DFT results

NbHf3CN3 (Pm-3m)
functional: DFT (LDA)
DOS near EF (about ±0.2 eV): 0.315 states/eV per atom

WV2TiN4 (P3m1)
functional: DFT-r2SCAN
DOS near EF (about ±0.2 eV): 0.291 states/eV per atom

SrCaMg4In2Sn2 (Amm2)
functional: DFT-HSE06
DOS near EF (about ±0.2 eV): 0.226 states/eV per atom

V3Al (Pm-3n)
functional: HSE12s
DOS near EF (about ±0.2 eV): 0.658 states/eV per atom
DOS spin polarization near EF: -40.24 %
maximum spin magnetic moment on a single atom: 0.654 μ_B

Zn2IrSr (R3m), (0001) in-plane biaxial strain of -3%
functional: DFT-PBEsol
DOS near EF (about ±0.2 eV): 0.428 states/eV per atom
mean Fermi speed: 4.147 10⁵ m/s
E_strained − E_unstrained: 28.19 meV atom⁻¹
mean in-plane stress (negative in compression): -6.995 GPa

Al5Cu3 (P-6m2), same cell size and shape as Ag3Al5
functional: DFT-r2SCAN
DOS near EF (about ±0.2 eV): 0.322 states/eV per atom

AgAu3Ti2 (P4mm)
functional: DFT-PBEsol
DOS near EF (about ±0.2 eV): 0.615 states/eV per atom
DOS spin polarization near EF: 29.81 %
C11: 174.1 GPa
C12: 185.6 GPa
C13: 119.8 GPa
C33: 283.7 GPa

CoCd4 (I4/m)
functional: DFT-HSE06
DOS near EF (about ±0.2 eV): 0.260 states/eV per atom

PdAg2Mg6 (P-3m1), same cell size and shape as Mg6Rh2Pd
functional: DFT-PBEsol
DOS near EF (about ±0.2 eV): 0.281 states/eV per atom

HgHfTe2 (R-3m)
functional: SCAN
DOS near EF (about ±0.2 eV): 0.168 states/eV per atom
mean Fermi speed: 4.014 10⁵ m/s

Ta2Ba2Se2OF2 (I4/mmm), same cell size and shape as Ba2V2Se2OF2
functional: GAM
DOS near EF (about ±0.2 eV): 0.422 states/eV per atom

ZrAgAl2 (P4/mmm), on the lattice of ZrCuAl2
functional: HISS
DOS near EF (about ±0.2 eV): 0.278 states/eV per atom
mean Fermi speed: 7.769 10⁵ m/s

Fe3MoSi2 (P4/mmm), -0.8% uniaxial deformation along [001]
functional: SCAN
DOS near EF (about ±0.2 eV): 0.397 states/eV per atom

SnHfSe2Te2 (P-3m1)
functional: rVV10
DOS near EF (about ±0.2 eV): 0.187 states/eV per atom
G_VRH: 16.35 GPa
VRH Young's modulus: 41.87 GPa
C11: 78.04 GPa
C12: 23.20 GPa
C13: 16.82 GPa

La2CaSbN (P4/mmm)
functional: DFT-PBEsol
DOS near EF (about ±0.2 eV): 0.639 states/eV per atom
G_VRH: 43.33 GPa
VRH Young's modulus: 108.9 GPa
C11: 154.2 GPa
C12: 37.83 GPa
C13: 41.30 GPa

MnGa (P213), at 10 GPa
functional: DFT-r2SCAN
DOS near EF (about ±0.2 eV): 0.472 states/eV per atom
DOS spin polarization near EF: -41.19 %
maximum spin magnetic moment on a single atom: 3.184 μ_B

Pd3Al (Pm-3m)
functional: LDA+SOC
DOS near EF (about ±0.2 eV): 0.793 states/eV per atom
mean Fermi speed: 3.480 10⁵ m/s

AlRh4Mg2Si (P4/mmm)
functional: AM05
DOS near EF (about ±0.2 eV): 0.180 states/eV per atom

dimolybdenum nitride (P-31m)
functional: WC
DOS near EF (about ±0.2 eV): 0.616 states/eV per atom

Zn2MgSrGe2 (P-3m1)
functional: DFT-r2SCAN
DOS near EF (about ±0.2 eV): 0.118 states/eV per atom

Ni5Al3 (Cmmm), +1% biaxial strain in the (100) plane
functional: DFT-r2SCAN
DOS near EF (about ±0.2 eV): 0.496 states/eV per atom
E_strained − E_unstrained: 1.478 meV atom⁻¹
mean in-plane stress (negative in compression): 1.622 GPa

Ta2Nb3C2N3 (P-6m2), on the lattice of Ta2Mo3C2N3
functional: DFT-r2SCAN
DOS near EF (about ±0.2 eV): 0.379 states/eV per atom

ZrSc4N4 (I4/m)
functional: DFT-HSE06
DOS near EF (about ±0.2 eV): 0.254 states/eV per atom

Ga2PdCaSi (Imm2)
functional: DFT-r2SCAN
DOS near EF (about ±0.2 eV): 0.282 states/eV per atom
ħω_p (directional average): 4.974 eV
directionally averaged resistivity–mean free path product: 16.72 10⁻¹⁶ Ω m²